1. Au₄O₃S₃ (C2, No. 5): MACE-MPA-0 (machine-learned potential) (remark: without LO-TO splitting) highest Γ-point phonon frequency 416 cm-1
2. NiSiAs (F4̄3m, No. 216): LDA (remark: without LO-TO splitting) highest Γ-point phonon frequency 235 cm-1
3. Ga₂AlPAs₂ (I4̄m2, No. 119): PET-OMAD-S (machine-learned potential) (remark: without LO-TO splitting) highest Γ-point phonon frequency 377 cm-1
4. RbFe₂Bi₂ (I4/mmm, No. 139): PBEsol (remark: without LO-TO splitting) highest Γ-point phonon frequency 236 cm-1
5. Mg₂CdZnO₄ (P3m1, No. 156): MACE-MPA-0 (machine-learned potential) (remark: without LO-TO splitting) highest Γ-point phonon frequency 567 cm-1
6. TaNbC (P3m1, No. 156): PBE (remark: without LO-TO splitting) highest Γ-point phonon frequency 634 cm-1
7. Fe₃Co₂ (Fmmm, No. 69): EAM (force field) (remark: without LO-TO splitting) highest Γ-point phonon frequency 307 cm-1
8. SrCaSbI (P4/mmm, No. 123): PBEsol (remark: without LO-TO splitting) highest Γ-point phonon frequency 167 cm-1
9. BaMg₂N₂ (P2/m, No. 10): PET-OMAD-S (machine-learned potential) (remark: without LO-TO splitting) highest Γ-point phonon frequency 650 cm-1
10. AgBi₂S₃Br (P2₁/m, No. 11): SevenNet-l3i5 (machine-learned potential) (remark: without LO-TO splitting) highest Γ-point phonon frequency 281 cm-1
11. WSiC₂ (P6₃mc, No. 186): PET-MAD-S 1.6 (machine-learned potential) (remark: without LO-TO splitting) highest Γ-point phonon frequency 794 cm-1
12. CoCu₂ (I4/mmm, No. 139): MACE-MPA-0 (machine-learned potential) (remark: without LO-TO splitting) highest Γ-point phonon frequency 207 cm-1